Simulation summary

When AgPd2Na2 (Immm, no. 71) is calculated with r²SCAN, the energy of formation is -0.04 eV per atom.
We ran our DFT code (r2SCAN) on GeO2, doped with 10^15.5 cm⁻³ Al, grown at 1000 °C with anion share 1 and 10^0 bar of hydrogen, annealed at 1000 °C (remark: hydrogen from H2 or its compound with the anion, whichever gives it the lower chemical potential; an upper limit) and found that its log10 of the compensating charge per cm³ is 12.
We ran r2SCAN+rVV10 on Ba3Se2F2 (R-3m, no. 166) and found that its calculated band gap is 2.50 eV.
We ran HSE on SnHfO4 (Pmn21, no. 31) and found that its calculated band gap is 4.18 eV.
When GaSb, doped with 10^19.27 cm⁻³ Zn, grown at 400 °C with anion share 0.5 is calculated with VASP (PBEsol with hybrid band edges), the log10 of the holes per cm³ is 19.27, the log10 of the compensating charge per cm³ is 13.85, the log10 of the solubility per cm³ is 19.96 and the supersaturation is -0.240 eV.
When crystalline TiOs (B2) at Os-richness level 1 is calculated with our DFT code (PBE, five facets), the share of {100} facets is 8.33 % and the mean work function is 4.03 eV.
We ran r2SCAN+rVV10 on CsLi2N3H6 (Cmcm, no. 63) and found that its density is 2.55 g/cm³, its energy above competing phases is 0 meV/atom and its cohesive energy is 3.26 eV/atom.
We ran VASP (PBEsol) on crystalline NbC (B1) at C-richness level 0.5 and found that its share of {100} facets is 97.3 %, its mean work function is 3.81 eV, its spread of the work function is 116 meV and its mean surface stress is 4.50 N/m.
When the Cl–Si–Si–Cl surface dimer is calculated with Quantum ESPRESSO (PBE, equivalent core), the Si 2p shift of the right atom is 0.72 eV.
When La on 2-plane AlP on GaP(110) is calculated with our DFT code (PBE), the electron barrier is 1.42 eV, the work of separation is 2.07 J/m² and the pinning slope S is 0.11.
We ran r2SCAN+rVV10 on UBaO4 (P21/c, no. 14) and found that its density is 7.44 g/cm³, its energy above competing phases is 56 meV/atom and its cohesive energy is 6.69 eV/atom. Measurements on UBaO4 (orthorhombic, Pbcm) find a density of 7.56 g/cm³ (298 K).
When a (10-10) slab of Rh2Sr (P63/mmc, no. 194) is calculated with r²SCAN, the surface energy is 1.17 J/m².
When HfNa2F6 (P-1, no. 2) is calculated with r²SCAN, the net moment is 0.00 μB per atom.
We ran r2SCAN+rVV10 on PtK3As (Cmcm, no. 63) and found that its energy of formation is -0.31 eV per atom.
We ran r2SCAN+rVV10 on the (310) surface of Pd3ThTe4 (Pm-3n) and found that its work function is 4.69 eV.
When SrLa3Ga5Si (Amm2) is calculated with r²SCAN, the density is 5.71 g/cm³, the energy above competing phases is 25 meV/atom, the cohesive energy is 3.99 eV/atom and the states at Fermi level is 0.45 per eV per atom.
When the H3C–Si(μ-O)Si(O)–NH2 dimer subjected to −1% strain is calculated with Quantum ESPRESSO (PBE, equivalent core), the Si 2p shift of the left atom is 1.34 eV and the Si 2p shift of the right atom is 2.17 eV.
We ran r²SCAN on Pt5In3 (Immm) and found that its energy of formation is -0.48 eV per atom.
We ran r²SCAN on RhU2C2 (I4/mmm, no. 139) and found that its density is 13.17 g/cm³, its energy above competing phases is -7 meV/atom, its cohesive energy is 6.75 eV/atom and its states at Fermi level is 0.71 per eV per atom.
We ran r2SCAN+D4 on a (010) slab of TaCu3Te2Se2 (Cmm2, no. 35) and found that its surface energy is 0.70 J/m².
We ran r²SCAN on a (0001) slab of Al3ZnAs4 (P63mc, no. 186) (another cut) and found that its surface energy is 0.93 J/m².
We ran GGA-PBE on a (331) slab of cubic LuH2 and found that its surface energy is 1.14 J/m².
When magnesium-doped GaAs with a dopant concentration of 10^16.85 cm⁻³, annealed at 550 °C after growth at 580 °C, an anion share of 0.35 and a hydrogen partial pressure of 10^−1 bar is calculated with VASP (PBEsol with hybrid band edges) (remark: an upper limit), the log10 of the compensating charge per cm³ is 12.
When AlSc2F9 (P-3m1, no. 164) is calculated with r²SCAN, the density is 2.72 g/cm³, the energy above competing phases is 6 meV/atom and the cohesive energy is 5.75 eV/atom.